Computed values

ordered Hf0.4Zr0.6C (C2/m), B_C center (next to 4 Hf and 2 Zr), 1 out of 15
functional: DFT-HSE06
density of states within about 0.4 eV of the Fermi energy: 0.140 states/eV per atom

Bi2IO4Yb (P4/mmm), neutral V_Yb center, supercell size: 32 atoms
functional: DFT-PBEsol
density of states within about 0.4 eV of the Fermi energy: 1.410 states/eV per atom

InLa3Mg2 (C2/m), Tl_In center, 1 out of 4
functional: DFT-r2SCAN
density of states within about 0.4 eV of the Fermi energy: 0.922 states/eV per atom

YPdBC (P4/nmm), neutral Pd-on-Y antisite, 32-atom cell
functional: EV93
density of states within about 0.4 eV of the Fermi energy: 0.232 states/eV per atom

Zr10CrSb4As (C2), neutral As-on-Sb antisite, 32-atom cell
functional: DFT-HSE06
density of states within about 0.4 eV of the Fermi energy: 0.634 states/eV per atom

AlCo3Hf3In2Ir3 (Imm2)
functional: r²SCAN+rVV10
density of states within about 0.4 eV of the Fermi energy: 0.296 states/eV per atom
spin polarization near E_F: 69.93 %
largest local magnetic moment (spin contribution): 1.346 Bohr magnetons

AuTeH (P-1)
functional: DFT (LDA)
density of states within about 0.4 eV of the Fermi energy: 0.143 states/eV per atom

In4Rh3 (R-3m)
functional: DFT-r2SCAN
density of states within about 0.4 eV of the Fermi energy: 0.456 states/eV per atom

Ga12Sc3Zr (P4/mmm)
functional: r²SCAN+rVV10
density of states within about 0.4 eV of the Fermi energy: 0.337 states/eV per atom

InMg3 (P63/mmc), Ge_In center, 1 out of 12
functional: vdW-DF2
density of states within about 0.4 eV of the Fermi energy: 0.429 states/eV per atom

NiIn5 (I4/mcm), Ge substituting for In (10-fold site), 1 in 20
functional: DFT-r2SCAN
remark: doubtful
density of states within about 0.4 eV of the Fermi energy: 0.315 states/eV per atom

Mo4N8RuTi3 (Cm), neutral V_Mo center (site 3 of 4), supercell size: 32 atoms
functional: DFT-r2SCAN
density of states within about 0.4 eV of the Fermi energy: 0.338 states/eV per atom

alpha″-Fe8N
functional: DFT-PBEsol
remark: doubtful
density of states within about 0.4 eV of the Fermi energy: 0.829 states/eV per atom

rocksalt indium(III) arsenide, Ag_In center, 1 out of 16
functional: DFT-r2SCAN
density of states within about 0.4 eV of the Fermi energy: 0.478 states/eV per atom

Al3Zn4 (P63/m)
functional: DFT-r2SCAN
density of states within about 0.4 eV of the Fermi energy: 0.342 states/eV per atom

HfTaNbC3 (P4mm), neutral C vacancy (next to 4 Nb and 2 Ta), 48-atom cell
functional: MS-PBEl
density of states within about 0.4 eV of the Fermi energy: 0.284 states/eV per atom

Cu2GePdSe4 (I-42m), As_Se center, 1 out of 16
functional: BEEF-vdW
density of states within about 0.4 eV of the Fermi energy: 0.545 states/eV per atom

HgPb3Sn2Te6 (Pm), Bi_Pb center (site 2 of 3), 1 out of 6
functional: DFT-HSE06
density of states within about 0.4 eV of the Fermi energy: 0.154 states/eV per atom

Ga6LaY2 (P-31m), neutral V_Ga center, supercell size: 27 atoms
functional: DFT (LDA)
density of states within about 0.4 eV of the Fermi energy: 0.550 states/eV per atom

N8Nb3Ti4V (Cm)
functional: DFT (LDA)
density of states within about 0.4 eV of the Fermi energy: 0.456 states/eV per atom

Al4W (Cm)
functional: optB88-vdW
density of states within about 0.4 eV of the Fermi energy: 0.325 states/eV per atom

MoSe3TeTi (P3m1), neutral Te_Ti center, supercell size: 24 atoms
functional: DFT (LDA)
density of states within about 0.4 eV of the Fermi energy: 0.333 states/eV per atom

Ca2Cu3Ga4Zn (P-4m2), Sn_Ga center (site 3 of 3), 1 out of 16
functional: DFT-PBEsol
density of states within about 0.4 eV of the Fermi energy: 0.409 states/eV per atom

Al8CuIr2Pt (P422)
functional: GAM
density of states within about 0.4 eV of the Fermi energy: 0.415 states/eV per atom

Se8SiTa4 (F-43m), As_Si center, 1 out of 4
functional: HISS
density of states within about 0.4 eV of the Fermi energy: 0.419 states/eV per atom

Ni2Zr5 (P-1), neutral Ni_Zr center (site 3 of 3), supercell size: 28 atoms
functional: DFT-PBEsol
density of states within about 0.4 eV of the Fermi energy: 1.093 states/eV per atom

Ge2LaRhZn (I-4m2), neutral V_Ge center, supercell size: 25 atoms
functional: SG4
density of states within about 0.4 eV of the Fermi energy: 0.584 states/eV per atom

AgCa4Mg (P4/mmm), neutral Ag_i center, supercell size: 24 atoms
functional: DFT (LDA)
density of states within about 0.4 eV of the Fermi energy: 0.857 states/eV per atom

MgLaAg (P-62m)
functional: DFT-HSE06
density of states within about 0.4 eV of the Fermi energy: 0.761 states/eV per atom

AgIn (P6/mmm), Pb_Ag center, 1 out of 18
functional: DFT-HSE06
density of states within about 0.4 eV of the Fermi energy: 0.293 states/eV per atom

L13 CuPt3, neutral V_Pt center (next to 4 Cu and 8 Pt), supercell size: 32 atoms
functional: DFT-HSE06
density of states within about 0.4 eV of the Fermi energy: 0.618 states/eV per atom

MnAu4Ag (P4/mmm), Mo substituting for Mn, 1 in 4
functional: AM05
remark: not the ground state
density of states within about 0.4 eV of the Fermi energy: 0.505 states/eV per atom
spin polarization near E_F: -6.67 %
total spin magnetic moment of the cell: 13.82 Bohr magnetons
largest local magnetic moment (spin contribution): 4.046 Bohr magnetons